Computed values

Within r2SCAN+rVV10, a Cl atom (bonded to Al) of intact adsorbed AlCl3 on bare Rh(111) surface (adsorbed at an areal density of 1.01/nm²) (remark: at best metastable, as a reacted form is lower) is found to have a bond length Cl-Al of 2.11 Å and a height above the adsorbate-free surface's top heavy atom of 3.7 Å.
A Cl atom (bonded to Al of the surface) of reacted BCl3 (split into BCl2 (on O) and Cl (on Al)) on a-Al2O3 (7.2 F/nm²) (adsorbed at an areal density of 0.90/nm²) was studied in r2SCAN+rVV10 (remark: one small patch, and a learned potential made the glass; the surface is metastable, as it has a lower form; other products may be lower), where its bond length Cl-Al (to the surface) equals 2.09 Å and its height above the adsorbate-free surface's top heavy atom equals 0.2 Å.
A Cl atom (in CH3AlCl; bonded to Al, and to Mo of the surface) of reacted AlMe2Cl (split into CH3AlCl (on Mo and O) and CH3 (on Mo)) on Mo(110), with half a layer of O in threefold hollows (2×1) (coverage 0.89 per nm²) was studied in r2SCAN+rVV10 (remark: other products may be lower), where its bond length Cl-Al equals 2.21 Å, its bond length Cl-Mo (to the surface) equals 2.78 Å and its height above the adsorbate-free surface's top heavy atom equals 1.5 Å.
A Cl atom (in AlCl2; bonded to Al; one of 2 alike) of the adsorbed product of the step Si-H* + AlCl3 → Si-AlCl2* + HCl on Si(100)-(2×1), with one H on each dimer atom (coverage 0.85 per nm²) was studied in r2SCAN+rVV10 (remark: the product may have lower forms), where its bond length Cl-Al equals 2.09 Å and its height above the adsorbate-free surface's top heavy atom equals 3.6 Å.
A Cl atom (bonded to Al and 2 Ni of the surface) of reacted SOCl2 (split into OS (on Al and Ni) and 2 × Cl (on Al and Ni)) on bare NiAl(110) (coverage 1.08 per nm²) was studied in r2SCAN+rVV10 (remark: other products may be lower), where its bond length Cl-Al (to the surface) equals 2.32 Å, its shortest bond length Cl-Ni (to the surface) equals 2.45 Å, its longest bond length Cl-Ni (to the surface) equals 2.47 Å and its height above the adsorbate-free surface's top heavy atom equals 1.7 Å.
Within r2SCAN+rVV10, a Cl atom (bonded to Al, and to Ir of the surface) of intact adsorbed AlMe2Cl on bare Ir(111) surface (adsorbed at an areal density of 0.98/nm²) (remark: partly dissociated, with a bond stretched by over 18%) is found to have a bond length Cl-Al of 2.27 Å, a bond length Cl-Ir (to the surface) of 2.48 Å and a height above the adsorbate-free surface's top heavy atom of 2.5 Å.
Within r2SCAN+rVV10, a Cl atom (bonded to Al of the surface) of reacted SiH2Cl2 (split into ClH2Si (on Al and N) and Cl (on Al)) on clean AlN(10-10) surface (adsorbed at an areal density of 1.08/nm²) (remark: other products may be lower) is found to have a bond length Cl-Al (to the surface) of 2.18 Å and a height above the adsorbate-free surface's top heavy atom of 2.2 Å.
A Cl atom (bonded to Al, and to Hf of the surface) of intact adsorbed AlMe2Cl on hydroxylated monoclinic HfO2(-111), with 2.3 terminal OH and 2.3 bridging OH per nm² (coverage 0.76 per nm²) was studied in r2SCAN+rVV10, where its bond length Cl-Al equals 2.27 Å, its bond length Cl-Hf (to the surface) equals 2.68 Å and its height above the adsorbate-free surface's top heavy atom equals 0.9 Å.
Within r2SCAN+rVV10, a Cl atom (bonded to Al; one of 3 alike) of intact adsorbed AlCl3 on fluorinated MgO(111), with 13.1 bridging F per nm² (adsorbed at an areal density of 1.09/nm²) is found to have a bond length Cl-Al of 2.09 Å and a height above the adsorbate-free surface's top heavy atom of 2.7 Å.
A Cl atom (bonded to Al and 2 Ru of the surface) of reacted WOCl4 (split into Cl3OW (on Al and Ru) and Cl (on Al and Ru)) on clean RuAl(110) surface (adsorbed at an areal density of 1.00/nm²) was studied in r2SCAN+rVV10 (remark: other products may be lower), where its bond length Cl-Al (to the surface) equals 2.46 Å, its shortest bond length Cl-Ru (to the surface) equals 2.47 Å, its longest bond length Cl-Ru (to the surface) equals 2.49 Å and its height above the adsorbate-free surface's top heavy atom equals 1.9 Å.
A Cl atom (bonded to Al; one of 4 alike) of gaseous aluminium trichloride dimer (Al2Cl6) (isolated, in vacuum) was studied in r2SCAN+rVV10, where its bond length Cl-Al equals 2.07 Å.
Within r2SCAN+rVV10, a Cl atom (in AlCl2; bonded to Al) of the adsorbed product of the step O-H* + AlCl3 → O-AlCl2* + HCl on amorphous SiO2 with 4.1 OH groups/nm² (adsorbed at an areal density of 0.69/nm²) (remark: one small patch, and a learned potential made the glass; the surface is metastable, as it has a lower form; the product may have lower forms) is found to have a bond length Cl-Al of 2.09 Å and a height above the adsorbate-free surface's top heavy atom of 2.2 Å.
A Cl atom (bonded to Al) of intact adsorbed AlCl3 on pristine (010) facet of Pnma NiSi (smallest lattice constant b) (adsorbed at an areal density of 0.89/nm²) was studied in r2SCAN+rVV10 (remark: the thin slab distorts; the surface is metastable, as it has a lower form), where its bond length Cl-Al equals 2.10 Å and its height above the adsorbate-free surface's top heavy atom equals 4.1 Å.